First-principles data

We ran DFT-r2SCAN on a neutral Mg vacancy in MgIrSn (Pnma) (Mg-rich) and found that its E_f is 2.08 eV.
We ran DFT-r2SCAN on GdNi2Sn (Pmma) and found that its incompressibility is 93 GPa.
We ran DFT-r2SCAN on the (10-10) face of Nb2CAs MAX phase (remark: on (10−10), O next to Nb, H to As) and found that its energy barrier for H2O dissociation from the molecularly adsorbed state (r²SCAN) is 0.80 eV, its r2SCAN final-state (FS) energy of H2O split into neighbouring adsorbates is -0.99 eV and its r2SCAN saddle-point energy for H2O dissociation is -0.114 eV.
When Tl7CuS8O24F8 (Cm) is calculated with DFT-HSE06, the average volume per atom is 18.0 Å³/atom.